First-principles data

PBEsol predicts that monoclinic Mn₂Mo (C2/m, No. 12) has a frequency of the lowest Γ-point optical mode (negative values denote imaginary frequencies) of 90.16 cm-1. r2SCAN gives tetragonal Al₃N₂As (I4̄m2, No. 119) (+0.75% isotropic strain within the (001) plane) a frequency of the lowest Γ-point optical mode (negative values denote imaginary frequencies) of 149.9 cm-1. PBEsol predicts that tetragonal W₃Si₄ (I4/mmm, No. 139) has a frequency of the lowest Γ-point optical mode (negative values denote imaginary frequencies) of 128.0 cm-1. PET-OMAD-S (machine-learned potential) gives monoclinic ordered Hf₀.₅Zr₀.₅SnS₄ (C2/m, No. 12) a frequency of the lowest Γ-point optical mode (negative values denote imaginary frequencies) of 38.86 cm-1. BEEF-vdW predicts that TlAgSe (P4/nmm) has a frequency of the lowest Γ-point optical mode (negative values denote imaginary frequencies) of 30.92 cm-1. PET-OMat-S (machine-learned potential) predicts that cubic InVF₆ (Fm3̄m, No. 225) has a frequency of the lowest Γ-point optical mode (negative values denote imaginary frequencies) of -52.69 cm-1. vdW-DF2 predicts that cubic TaVW₂ (Fm3̄m, No. 225) has a frequency of the lowest Γ-point optical mode (negative values denote imaginary frequencies) of 142.9 cm-1. PBEsol predicts that HfTi2N (Cmmm) has a frequency of the lowest Γ-point optical mode (negative values denote imaginary frequencies) of 151.9 cm-1. PBEsol gives orthorhombic Zr₃Co₄Ge₂Si₂ (Immm, No. 71) a frequency of the lowest Γ-point optical mode (negative values denote imaginary frequencies) of 114.1 cm-1. MACE-MPA-0 (machine-learned potential) gives tetragonal U₂CoC₂ (I4/mmm, No. 139) a frequency of the lowest Γ-point optical mode (negative values denote imaginary frequencies) of 78.59 cm-1. MACE-MPA-0 (machine-learned potential) gives Cs2Rb2KCuSb2 (R-3m) a frequency of the lowest Γ-point optical mode (negative values denote imaginary frequencies) of 26.48 cm-1. PBEsol predicts that GaInCr2O8 (P-3m1) has a frequency of the lowest Γ-point optical mode (negative values denote imaginary frequencies) of -36.79 cm-1, a direction-averaged optical dielectric constant of 5.194 and a zero-frequency electronic refractive index (directional average) of 2.279.